DFT results

With AM05, we obtain for a niobium substitutional on tungsten (NbW) in WMoGe2Si2 (P4mm) (1 in 4) a D(E) averaged from about 0.4 eV below to about 0.4 eV above E_F of 0.240 states/eV per atom.
With DFT (PBE), we obtain for NaH (sodium hydride) (Fm-3m) a cell parameter a of 4.829 angstrom, a D_calc of 1.415 g cm⁻³, an average nearest-neighbor distance of 2.415 angstrom and an average distance from Na to its 6 nearest neighbors of 2.415 angstrom. Experimentally, it has a = 4.89 Å (rock salt) and a density of 1.396 g/cm³ (rock-salt).
Calculations on Y3LuO6 (Cm) with DFT (PBE) yield a cell volume per atom of 13.5 Å3/atom.
With r2SCAN meta-GGA, we obtain for AlB2-type yttrium diboride(11-20) (9.8 Å film) an average nearest-neighbor distance of 2.059 angstrom, a film thickness t from the outermost nuclear positions of 8.585 angstrom and a shortest interatomic distance of 1.641 angstrom.
With r²SCAN+D3(BJ), we obtain for SbInSeTe2 (R3m) a theoretical band gap of 0.16 eV.
With MACE-MPA-0 (machine-learned potential), we obtain for a neutral vacant lithium site (VLi) in lithium silver chloride LiAgCl2 (P3m1) (36-atom cell, from the pure elements) an E_form of 3.10 eV.
With PET-OMAD-S (machine-learned potential), we obtain for the (010) surface of PdAuSn8 intermetallic (C222) (5.8 Å film) a surface energy per unit area of 0.36 J/m^2.
Calculations on ordered NiGe0.5Si0.5(010) (Pmn2_1) (5.4 Å film) with DFT-LDA yield a D(E) averaged from about 0.2 eV below to about 0.2 eV above E_F of 0.797 states/eV per atom.
Calculations on TaW intermetallic (Cmmm) with DFT (PBE) yield a D(E) averaged from about 0.2 eV below to about 0.2 eV above E_F of 0.769 states/eV per atom and a ⟨v_F⟩ of 6.219 10⁵ m/s.
With revPBE+D3(BJ), we obtain for a neutral S vacancy in Ga4Se3S (P3m1) (32-atom cell, from the pure elements) (remark: doubtful: it includes the strain energy of another functional's geometry) an E_form of 3.50 eV.
With DFT (PBE), we obtain for zinc-blende aluminium phosphide(110) (5.8 Å film) (remark: doubtful: it includes the strain energy of another functional's geometry) a surface energy per unit area of 0.96 J/m^2.
With GFN1-xTB (tight binding), we obtain for the titanium platinum selenide TiPt2Se6 (P-3m1) a D(E) averaged from about 0.4 eV below to about 0.4 eV above E_F of 0.832 states/eV per atom.
With HSE06@PBE, we obtain for AlBNP(11-20) (P3m1) (4.8 Å film) a theoretical band gap of 2.32 eV.
With WC, we obtain for a (110) slab of LiSi2N3 (about 9 Å thick (on the ordered crystal's own axes)) an EA of 1.94 eV.
Calculations on neutral antisite arsenic on the aluminum sublattice (AsAl) (site 1 of 8) in ordered AlP0.375As0.625 (Cm) (32-atom cell, from the pure elements) with DFT (PBE) yield an E_form of 2.30 eV.
Calculations on Rb2CdI2Cl2 (I4/mmm) with DFT (PBE) yield a cell volume per atom of 39.1 Å3/atom.